First-principles data

| formula | space group | system | theory | remark | result |
|---|---|---|---|---|---|
| AlB₂N₃ | - | 2D sheet | hybrid DFT (HSE06) | - | electron affinity 1.29 eV |
| Sn₃CuRh₄La₂ | P4̄m2 | neutral Sn-on-Rh antisite (Sn_Rh) (site 3 of 3), relative to the pure elements, supercell of 30 atoms | hybrid DFT (HSE06) | doubtful: it includes the strain energy of another functional's geometry | defect formation energy 0.81 eV |